{"formula": "Ru at the Σ3(111)[1-10] coherent twin boundary in fcc Rh", "case": "on Rh sites, solute coverage 1.33 atoms/nm²", "xc": "r²SCAN", "remark": "the solute's site lies off the boundary plane", "minimum Ru-Rh distance [Å]": 2.67, "net Bader charge of the Ru solute atom [e]": 0.23, "segregation-induced normal expansion of the grain boundary, relative to the undecorated boundary [Å]": 0.00}